Crystal  Case  Method  Remark  Result
In-Ga-Zn oxide (amorphous, 4:1:1 metal atomic ratio)  Zn atom (bonded to 3 O; 3.77 Å from the defect) at interstitial H (charge +1; as a hydroxyl; nearest metals Ga at 2.4 Å, In at 2.7 Å, In at 2.7 Å, Ga at 2.9 Å and Ga at 3.1 Å)  HSE06 on r2SCAN geometries  such values missed their lab check; a learned potential made the glass  electric quadrupole interaction constant C_Q(⁶⁷Zn) 55.0 MHz
a Si dangling bond (backed by two Si and one O) with As in place of the Si near the interface of HfO2/SiO2 on Si(001)  0.6 Å into the Si from interface 1, the upper (001) face of Si against SiO2  HSE  one site in one model; shallow levels aren't counted  stable charge state throughout the Si band gap 0.00 e